| formula | system | method | remark | ICOHP(Br-Si), mean for added Br bonded to 1 Si [eV] | ICOBI-derived mean bond order of Br–Si bonds formed by added Br having 1 Si in the first coordination shell |
|---|---|---|---|---|---|
| 4H-SiC(0001) (top Si atoms each bonded to one H) after replacing 1.0 H/nm² with Br | 0.98 nm² surface cell | r2SCAN+rVV10 | from a provisional projection; on the hexagonally stacked one of this polytype's two terraces | -6.39 | 0.86 |